| crystal | system | functional | remark | vacancy-mechanism activation energy referenced to Ni self-diffusion, ΔEm − Eb with Eb positive for attraction [eV] |
|---|---|---|---|---|
| Zr at an Ni site in a-Ni50Zr50 | sample mean, one value per site | RPBE on r2SCAN geometries | the same calculation in r2SCAN missed its lab check; a learned potential made the glass; only 1 site gave a value; sites were chosen for an easy hop of the host's atom | -0.55 |